- Ti2Pt2PbSi (P-4m2): DFT (LDA) (remark: doubtful: it includes the strain energy of another functional's geometry) formation energy -0.7 eV/atom
- TiCu5 (F-43m, no. 216): SCAN+rVV10 formation energy 0.0 eV/atom
- HfPd2Al (P6_3/mmc, no. 194): DFT-HSE06 (remark: doubtful: it includes the strain energy of another functional's geometry) formation energy -1.0 eV/atom
- ordered Mg0.5Zn0.5Se0.5Te0.5 (Cc, no. 9): BEEF-vdW formation energy -0.8 eV/atom
- YCuSe2 (C2/m): MACE-MPA-0 (machine-learned potential) formation energy -1.2 eV/atom
- Zn4SnSe5 (I4/mmm, no. 139): r²SCAN+SOC formation energy -0.5 eV/atom
- Mg2Cd2SeS3 (Imm2): DFT-PBEsol formation energy -1.0 eV/atom
- Sc3GaO6 (P-3m1): DFT-HSE06 formation energy -3.1 eV/atom
- MgLa2SnO6 (R-3, no. 148): DFT-HSE06 (remark: doubtful: it includes the strain energy of another functional's geometry) formation energy -2.9 eV/atom
- In2S2Se (Imm2, no. 44): DFT-r2SCAN formation energy -0.7 eV/atom
- Li2BaMg2Ga2 (R-3m): DFT-PBEsol formation energy -0.2 eV/atom
- VZn2Al (P4/mmm, no. 123): DFT-PBEsol formation energy -0.2 eV/atom